Task: estimate the r2SCAN result for Fe3B2 [P4/mbm].
Answer: E_AFM − EFM at the same geometry 148.5 meV per magnetic atom, change in ferromagnetic stabilization energy per 1% increase in volume 1.20 meV per magnetic atom, ratio of magnetic moment magnitudes, parallel to antiparallel spin order 1.07 and volume expansion with ferromagnetically aligned spins relative to antiferromagnetically aligned spins 0.56 %